Calculated properties

Formula & Space group & Functional & Remark & Theoretical in-gap extent of unoccupied surface states below the bulk CBM [eV] & Theoretical energy by which filled surface states extend into the bandgap [eV] & Theoretical part of the energy gap E$_g$ taken up by surface states [eV] \\
\hline
tetragonal AgIn$_2$SbTe$_2$ & I-4m2 & a search for surface states (r²SCAN+rVV10) & a narrow gap among heavy atoms, without spin-orbit coupling & 0.00 & 0.00 & 0.00 \\